First-principles data

crystal & space group & case & expt. & method & remark & result \\
\hline
TiAu$_{9}$ & #12 & neutral antisite Ti on the Au sublattice ($\mathrm{Ti_{Au}}$) (site 2 of 5), 30-atom simulation cell, Au-rich chemical potentials & - & MACE-MPA-0 (machine-learned potential) & - & formation energy 0.16 eV \\
Ni2B & Fm-3m & (111) surface, 8.3 Å film & - & PBEsol & - & surface energy γ 2.07 J m⁻² \\
Cu$_{5}$Al$_{11}$ & #99 & - & - & PET-MAD-S 1.6 (machine-learned potential) & - & formation energy per atom -0.09 eV per atom \\
In$_{7}$GaP$_{6}$Sb$_{2}$ & #8 & substitutional Al on the In site ($\mathrm{Al_{In}}$) (site 4 of 5), 1 out of 14 & - & HSE06 & doubtful: it includes the strain energy of another functional's geometry & substitution energy E$_{sub}$ -0.54 eV \\
KNiRhCl$_{6}$ & #149 & neutral missing Cl atom ($\mathrm{v_{Cl}}$), 27-site supercell & - & PBEsol & - & total magnetization of the cell 5 Bohr magnetons; max. atomic spin moment m$_{s}$ 1.411 Bohr magnetons \\
Pb$_{7}$Ge$_{5}$O$_{16}$ & #6 & - & - & r²SCAN & - & volume 17.0 Å³ per atom \\
Ti2Ni & I4/mcm & - & Ti2Ni (Fd-3m): formation enthalpy -83.68 kJ/mol (298 K) & BEEF-vdW & doubtful: it includes the strain energy of another functional's geometry & formation energy per atom -0.25 eV per atom \\
Mg$_{2}$Cd$_{5}$Te$_{7}$ & #160 & substitutional As on the Te site ($\mathrm{As_{Te}}$) (site 6 of 7), 1 out of 21 & - & HSE06 & - & theoretical width of the largest electronic gap close to E$_{F}$ 1.671 eV; theoretical energy gap between occupied and unoccupied states 0.000 eV \\
Zn8S5Se2Te & P3m1 & neutral Se vacancy (site 1 of 2), 48-atom cell & - & LDA & - & theoretical width of the largest electronic gap close to E$_{F}$ 0.225 eV; theoretical energy gap between occupied and unoccupied states 0.225 eV \\
ZrSnO4 & I-4m2 & (100) surface, 7.9 Å film & - & LDA & - & VBM depth below vacuum 7.09 eV \\
La$_{3}$CSb & #194 & - & - & PET-MAD-S 1.6 (machine-learned potential) & - & stiffness matrix element C44 1.44 GPa; Poisson's ratio (Hill) 0.364; v$_{L}$ (polycrystal) 2.813 km s⁻¹; transverse acoustic velocity v$_{T}$ in polycrystalline form 1.301 km s⁻¹; Debye characteristic temperature from elastic data 144.3 K \\
Ca$_{6}$Ag$_{16}$N & #229 & neutral native Ca interstitial ($\mathrm{Ca_{i}}$), 46-site supercell & - & LDA & - & mean density of states in a window of roughly ±0.4 eV centred on E$_{F}$ 0.379 states/eV per atom \\
Sc$_{2}$InN$_{3}$ (010) & #15 & 14.4 Å thick film & - & HSE06 & - & VBM depth below vacuum 4.64 eV \\
CuSbF$_{6}$ & #225 & substitutional Bi on the Sb site ($\mathrm{Bi_{Sb}}$), 1 out of 4 & - & r²SCAN & - & mean density of states in a window of roughly ±0.4 eV centred on E$_{F}$ 0.213 states/eV per atom; DOS spin polarization near E$_{F}$ -87.20 %; total magnetization of the cell 2 Bohr magnetons; max. atomic spin moment m$_{s}$ 0.546 Bohr magnetons \\
PtAg$_{3}$ & #221 & substitutional Mo on the Pt site ($\mathrm{Mo_{Pt}}$), 11.1% Mo doping & - & PBEsol+DMFT & - & maximum long-time d-shell magnetic moment in the paramagnetic phase 3.754 Bohr magnetons; maximum short-time (τ = 0) d-shell moment 3.922 Bohr magnetons \\
Mo$_{2}$VSe$_{5}$Te & #8 & - & - & r²SCAN & doubtful: it includes the strain energy of another functional's geometry & formation energy per atom -0.68 eV per atom \\
Ba$_{2}$N$_{2}$F (010) & #15 & 4.1 Å thick film & - & r2SCAN+SOC & - & theoretical band gap 0.00 eV \\
BaBr2 & P31m & neutral H interstitial, 27-atom cell, Br-rich & - & PBEsol+D3 & doubtful: it includes the strain energy of another functional's geometry & formation energy 1.95 eV \\
Zr$_{3}$C$_{2}$N & #164 & - & - & HSE06 & - & mean density of states in a window of roughly ±0.2 eV centred on E$_{F}$ 0.143 states/eV per atom \\
V15Al & Pm-3m & neutral V vacancy (site 2 of 4), 32-atom cell, V-rich & - & TM & doubtful: it includes the strain energy of another functional's geometry & formation energy 2.43 eV \\
Cu$_{2}$GaAlTe$_{4}$ & #121 & neutral antisite Cu on the Al sublattice ($\mathrm{Cu_{Al}}$), 32-atom supercell, referenced to the pure elements & - & HSE06 & doubtful: it includes the strain energy of another functional's geometry & formation energy 1.85 eV \\
In$_{2}$SnTeO$_{8}$ (010) & #65 & 10.5 Å thick film & - & HSE06 & - & electron affinity χ 5.83 eV \\
SrAg$_{2}$SbAs (100) & #129 & 4.6 Å thick film & - & HSE06 & - & electron work function 4.38 eV \\
CoAgAl2 & I-4m2 & - & - & v2-sregTM & - & mean density of states in a window of roughly ±0.2 eV centred on E$_{F}$ 0.386 states/eV per atom; ⟨v$_{F}$⟩ 4.985 10⁵ m/s \\